DFT results

Au7Si [Fm-3m] was studied in TM, where its N(E) within ~0.2 eV of E<sub>F</sub> equals 0.285 states/eV per atom. Within PBEsol, Sn<sub>3</sub>Ge<sub>12</sub>Pb [P3m1] (ε_[11-20] = +0.5%, uniaxial) is found to have a cell volume per atom of 26 Å3/atom. Within r2SCAN, CrZr<sub>2</sub>NbN<sub>4</sub> [I-4m2] (alternating spin-up and spin-down (110) planes) is found to have a N(E) within ~0.4 eV of E<sub>F</sub> of 0.398 states/eV per atom and a maximum local spin moment of 2.943 Bohr magnetons. Within LAK, YCoFeGe<sub>2</sub> [I-4m2] is found to have a N(E) within ~0.2 eV of E<sub>F</sub> of 0.457 states/eV per atom. Within TASK, GaAlPAs [Pmm2] ((100) biaxial strain, ε = +2.25%) is found to have a calculated minimum direct band gap of 2.165 eV. Within PBEsol, Au<sub>5</sub>Ni<sub>4</sub> [C2/m] is found to have a maximum local spin moment of 0.291 Bohr magnetons. fcc Ar [Fm-3m] was studied in B3LYP, where its calculated minimum direct band gap equals 10.35 eV. In experiments on Ar (Fm-3m), the band gap is 14.17 eV (solid, exciton absorption spectrum). Ga<sub>5</sub>AlAs<sub>4</sub>Sb<sub>2</sub> [P3m1] was studied in MN12-SX, where its calculated minimum direct band gap equals 0.331 eV.